Simulation summary

Within r2SCAN meta-GGA, W<sub>3</sub>GeSi<sub>5</sub> (Cm, No. 8) is found to have a formation enthalpy of -0.2 eV atom⁻¹.
TaMnAl<sub>10</sub> (P312, No. 149) was studied in GGA-PBEsol, where its formation enthalpy equals -0.2 eV atom⁻¹.